With r²SCAN+rVV10, we obtain for a 2-atom W cluster on Ru(0001), with a full layer of H in fcc hollows (lowest form found, including any reaction with the surface) (remark: this method missed its lab check; it reacts with the surface, and a lower structure may well be missing) a −E_form per atom of the adsorbed cluster, relative to isolated adatoms (positive = stable) of 0.92 eV, a formation energy per atom relative to the bulk metal of 2.21 eV and an E_bind per atom, free-atom reference (positive = stable) of 6.14 eV.
With r²SCAN, we obtain for [001](100) slip in CoAl (cobalt aluminide) [Pm-3m] (remark: not checked against measurements) an unstable SFE with out-of-plane relaxation only of 2517 mJ/m², a normalized displacement at the GSFE curve maximum, with atoms relaxed only normal to the fault plane of 0.5 and a theoretical shear strength from the maximum slope of the γ-surface slip path, with relaxation only perpendicular to the slip plane of 30.27 GPa.
With r²SCAN+rVV10//rev-vdW-DF2, we obtain for the surface reaction Me-amd(ads) + N2H4(ads) → HMe-amd(ads) + NH2NH(ads) on Ni(111) (HMe-amd: N,N'-dimethylacetamidine, Me-amd: N,N'-dimethylacetamidinate) (remark: not checked against measurements) a ΔE_r (each adsorbed species calculated separately) of -0.18 eV.
Calculations on the gas-phase reaction Mn(nacnac)2 → Mn(nacnac) + nacnac (nacnac: N,N'-dimethyl-2,4-pentanediiminato) with r²SCAN-D4//PBE0-D3(BJ) (remark: not checked against measurements) yield a bond dissociation enthalpy, ΔH_298 of 387.9 kJ/mol.
Calculations on the reaction O-H* + HfCpCl3 → O-Hf(C5H5)Cl2* + HCl (HfCpCl3 = trichloro(cyclopentadienyl)hafnium) at a full inhibitor layer of acetic acid (bound by AcOH + OH* → C2H3O2* + H2O; 3.4 per nm²), less one molecule per cell, on amorphous SiO2 with 4.1 OH per nm² (1.45 nm² cell) with rev-vdW-DF2//r²SCAN+rVV10 (remark: not checked against measurements; one patch of a glass that a learned potential made; the slab has a lower form) yield an energy of the transition state with respect to the separated reactants of -0.11 eV, an E_TS − E_IS, with the adsorbed state as initial state (IS) of 0.66 eV, a ΔE_TS, inhibited minus uninhibited surface, each at its best site of 0.21 eV, an E(adsorbed products) − E(separated reactants) of -0.38 eV and a ΔE, separated reactants → separated products of -0.05 eV.
With r²SCAN+rVV10, we obtain for the reaction P=O + HF → P(F)-OH of one molecule with one P=O bond in phosphosilicate glass (PSG) with P:Si = 1:8 (Si32P4O74 model) (at one 1.46 Å bond picked as typical, with the attacked P bonded to 4 O, and the double bond's O to 1 P) (remark: barely checked against measurements; the glass is a bond-switching model; probably about 0.2 eV too low, to judge by coupled cluster on molecules) a reaction barrier measured from the free molecule and the empty glass of 0.51 eV and an energy barrier relative to the most stable pre-reaction complex at the bond of 1.15 eV.
With PBEsol ΔSCF on HSE06 geometries, we obtain for an O atom (bonded to 2 Al at 1.67 to 1.68 Å with an angle of 159°; 2.4 Å into the amorphous Al2O3 from the interface) in a stack of orthorhombic HfO2(100) slab supported on non-crystalline Al2O3 (remark: atoms' shifts narrowly missed their lab check; one small model of the interface; the band offset between the layers probably has the wrong sign) an O 1s core-level shift (CLS) from the average BE inside the orthorhombic HfO2 layer of -0.42 eV, an initial-state part of the O 1s shift (relative to the mean line inside the orthorhombic HfO2) of -1.38 eV and a final-state (screening) part of the O 1s shift (relative to the mean line inside the orthorhombic HfO2) of 0.96 eV.
With transition-state theory on r²SCAN+rVV10, we obtain for the reaction N-H* + SiCl4 → N-SiCl3* + HCl on amorphous Si3N4 with 4.3×10¹⁴ cm⁻² NH2 and 4.3×10¹⁴ cm⁻² NH (1.16 nm² cell, gas at 10 Pa) (remark: this method missed its lab check on sticking probabilities; its edge-sharing tetrahedra may be unusually reactive; one patch of a glass that a learned potential made; the adsorbed by-product has given its proton to another atom; the slab has a lower form) a common logarithm of the rate coefficient for the reverse process (per second) at 250 °C of -1.3.